Simulation summary

Task: estimate the rev-vdW-DF2 result for the transition state for diffusion of N into the stepped Mo(321) surface (the most weakly bound atom of an adsorbed layer of 5.4 N atoms/nm² (3 per cell), with the others left on the surface, between its most stable site up to 2.15 Å deep and that 2.15 to 4.3 Å deep).
Answer: largest displacement of a host atom (in the cell, from all its N atoms together) 0.63 Å and strain energy of the host lattice (in the cell, from all its N atoms together) 2.32 eV

Q: What does rev-vdW-DF2 give for the activated complex for oxygen diffusion into the (110) face of tungsten (most weakly bound O adatom at a coverage of 5.3 atoms/nm² (3 per cell), the rest remaining adsorbed, between its most stable surface site and its most stable subsurface site within 2.15 Å of the surface) (remark: the saddle leads to a state with another adatom moved)?
A: The largest displacement of a host atom (in the cell, from all its O atoms together) is 0.59 Å and the strain energy of the host lattice (in the cell, from all its O atoms together) is 2.24 eV.

Task: estimate the rev-vdW-DF2 result for a subsurface H interstitial at the Rh(211) stepped surface (weakest-bound H at 9.9 atoms/nm² (7/cell), most stable site at 2.15–4.3 Å depth, others still adsorbed).
Answer: largest displacement of a host atom (in the cell, from all its H atoms together) 0.08 Å and strain energy of the host lattice (in the cell, from all its H atoms together) 0.18 eV

Task: estimate the rev-vdW-DF2 result for interstitial S in the Ru(10$\bar{1}$0) subsurface (1.4 S/nm², most stable site at a depth of 2.15–4.3 Å) (remark: metastable, as a structure with a displaced host atom lies lower).
Answer: largest displacement of a host atom 0.59 Å and strain energy of the host lattice 3.30 eV

Task: estimate the rev-vdW-DF2 result for subsurface interstitial Cl under the Al-terminated Al3Ti(110) surface (1.4 Cl atoms/nm², most stable site 2.15 to 5 Å deep) (remark: metastable, as a structure with a displaced host atom lies over 1 eV lower).
Answer: largest displacement of a host atom 0.73 Å and strain energy of the host lattice 2.83 eV